According to r²SCAN, trigonal ordered Hf0.25Zr0.75Sb in P3m1, no. 156 has a heat of formation of -0.73 eV per atom.
According to r²SCAN, tetragonal NiCo2Ti in P4/mmm, no. 123 has a heat of formation of -0.27 eV per atom.
According to r²SCAN+rVV10, CaPa2Se6 in C2/m has a heat of formation of -1.62 eV per atom.
At the r²SCAN level, Ca3Mg3Zn2 in P-62m shows a heat of formation of -0.12 eV per atom.
According to r²SCAN, trigonal Na2KRbO2 in P-3m1, no. 164 has a heat of formation of -1.18 eV per atom.
According to r²SCAN+U, monoclinic Ce2Br2Cl3 in C2/m, no. 12 has a heat of formation of -2.46 eV per atom.
According to r²SCAN+rVV10, Cs4Rb3NaH8 in R-3m has a heat of formation of -0.25 eV per atom.
At the r²SCAN level, monoclinic Ga2Ni4Mg3 in C2/m, no. 12 shows a heat of formation of -0.23 eV per atom.
At the r²SCAN+U level, triclinic LiCa2Mn2Si5O15H in P-1, no. 2 shows a heat of formation of -2.92 eV per atom.
According to r²SCAN, orthorhombic VScMgS4 in Imma, no. 74 has a heat of formation of -1.67 eV per atom.
At the r²SCAN level, monoclinic MgSeF6 in P2_1/c, no. 14 shows a heat of formation of -2.44 eV per atom.
According to r²SCAN, CsBe2GaF8 in R-3m has a heat of formation of -3.24 eV per atom.
At the r²SCAN level, NaPaNp2O8 in C2 shows a heat of formation of -3.32 eV per atom.
At the r²SCAN+U level, orthorhombic CmVO3 in Pnma, no. 62 shows a heat of formation of -3.14 eV per atom.
According to r²SCAN, TaCoNiZn in F-43m has a heat of formation of -0.24 eV per atom.
According to r²SCAN, orthorhombic Ga3Zn4 in Immm, no. 71 has a heat of formation of 0.09 eV per atom.
According to r²SCAN, monoclinic GaCo5 in C2/m, no. 12 has a heat of formation of -0.01 eV per atom.
At the r²SCAN level, monoclinic ZnSr2PoO6 in C2/m, no. 12 shows a heat of formation of -2.00 eV per atom.
At the r²SCAN level, rhombohedral TaLaN2 in R-3m, no. 166 shows a heat of formation of -1.40 eV per atom.
At the r²SCAN+rVV10 level, monoclinic C6HOF5 in P2_1/c, no. 14 shows a heat of formation of -0.87 eV per atom.
At the r²SCAN level, orthorhombic GaAg3Sr2 in Fmmm, no. 69 shows a heat of formation of -0.31 eV per atom.
At the r²SCAN level, orthorhombic AlIn2PdRh2Zr3 in Amm2, no. 38 shows a heat of formation of -0.80 eV per atom.
At the r²SCAN level, tetragonal Al6PtLa in P4/mmm, no. 123 shows a heat of formation of -0.66 eV per atom.
At the r²SCAN+rVV10 level, monoclinic Ga2InSb3 in Cc, no. 9 shows a heat of formation of -0.20 eV per atom.